{"compound": "orthorhombic Cd1 Pb2 Sn2 Te5", "space_group": "Imm2", "system": "using the MgPb2Sn2Te5 cell parameters", "method": "r²SCAN", "remark": "without LO-TO splitting", "highest optical phonon frequency at Γ [1/cm]": 122}
{"compound": "tetragonal Al4 As5 Sc1", "space_group": "I-4", "method": "AM05", "formation energy per atom [eV atom⁻¹]": -0.4}
{"compound": "tetragonal Nb2 Pd3 Ta1", "space_group": "P4/mmm", "method": "r²SCAN", "resistivity ρ at 300 K [μΩ-cm]": 16}
{"compound": "tetragonal Ag2 Au1 In1", "space_group": "P4/mmm", "method": "LAK", "remark": "doubtful: it includes the strain energy of another functional's geometry", "formation energy per atom [eV atom⁻¹]": 0.0}
{"compound": "tetragonal Cr1 Fe1 V4", "space_group": "P4/mmm", "system": "-1% (001) biaxial strain", "method": "PBEsol+DMFT", "maximum long-time d-shell magnetic moment in the paramagnetic phase [μ_B]": 0.197, "largest instantaneous d-electron local moment [μ_B]": 1.916, "mass enhancement factor": 1.280}
{"compound": "RuPtO4", "space_group": "Cmmm", "system": "-2.4% biaxial strain in the (001) plane", "method": "r2SCAN+SOC", "mean density of states in a window of roughly ±0.2 eV centred on E_F [states/eV per atom]": 0.569, "strain energy [meV per atom]": 17.22, "mean in-plane stress σ_∥ (positive = tensile) [GPa]": -11.11}
{"compound": "monoclinic La4 S4 Se1 Te1", "space_group": "C2/m", "method": "SCAN+rVV10", "formation energy per atom [eV atom⁻¹]": -2.3}
{"compound": "monoclinic As2 Ca1", "space_group": "P21/m", "method": "r²SCAN", "volume per atom [A^3/atom]": 23}
{"compound": "monoclinic Al1 B3 Sb4", "space_group": "Cm", "method": "r²SCAN", "volume per atom [A^3/atom]": 21}
{"compound": "BaCaBiTaO6", "space_group": "Cm", "method": "r²SCAN", "calculated E_g [eV]": 3.0}
{"compound": "rhombohedral Co1 Ru1 Si3 V1", "space_group": "R3m", "system": "-2% (0001) biaxial strain", "method": "AM05", "calculated E_g [eV]": 0.0}
{"compound": "monoclinic C1 N3 Nb2 V2", "space_group": "Pm", "method": "GGA-PBEsol", "remark": "without LO-TO splitting", "highest optical phonon frequency at Γ [1/cm]": 725}
{"compound": "tetragonal Ag1 Ca1 Y1 Zn1", "space_group": "P4mm", "method": "LAK", "remark": "doubtful: it includes the strain energy of another functional's geometry", "formation energy per atom [eV atom⁻¹]": -0.3}
{"compound": "Tl2SrPb2Se4", "space_group": "C2/m", "method": "GGA-PBEsol", "polycrystalline transverse sound velocity [km/s]": 0.966, "θ_D^el [K]": 103.6}
{"compound": "tetragonal Nb2 Pt1", "space_group": "I4/mcm", "method": "rMS-RPBEl", "mean density of states in a window of roughly ±0.2 eV centred on E_F [states/eV per atom]": 0.868}
{"compound": "BaPdAgIn", "space_group": "R3m", "method": "MACE-MPA-0 (machine-learned potential)", "remark": "without LO-TO splitting", "highest optical phonon frequency at Γ [1/cm]": 147}
{"compound": "cubic Co1 Mo3", "space_group": "Pm-3n", "method": "r2SCAN+rVV10", "magnetization M [μB per atom]": 0.5}
{"compound": "KNaZrCl6", "space_group": "I-4", "method": "r2SCAN+D3(BJ)-ATM", "remark": "doubtful", "harmonic average of the effective mass of holes over crystal directions [m₀]": 1.925}
{"compound": "tetragonal In2 Li1 Na1 Se4", "space_group": "I-4", "method": "LDA", "volume per atom [A^3/atom]": 27}
{"compound": "Zn4As2IBr", "space_group": "I-4", "system": "-1.6% biaxial strain in the (100) plane", "method": "r²SCAN", "volume per atom [A^3/atom]": 26}
{"compound": "monoclinic Lu1 Se4 Ta1", "space_group": "P2/c", "system": "uniaxial [010] strain of -1%", "method": "DD-RSH-CAM", "calculated minimum vertical band gap [eV]": 1.225}
{"compound": "hexagonal Ga1 Pt1 Sc1", "space_group": "P63/mmc", "method": "r²SCAN", "wavenumber of the lowest-lying optical phonon at the Brillouin zone centre (negative if imaginary) [1/cm]": 48.94}
{"compound": "trirutile ZnTa2O6", "lab value": "ZnTa2O6 (Pbcn): band gap = 4.36 eV", "method": "AM05", "calculated minimum vertical band gap [eV]": 2.837}
{"compound": "Bi2H2ClI3", "space_group": "P3m1", "method": "PET-OMat-S+D3(BJ) (machine-learned potential)", "wavenumber of the lowest-lying optical phonon at the Brillouin zone centre (negative if imaginary) [1/cm]": -95.04}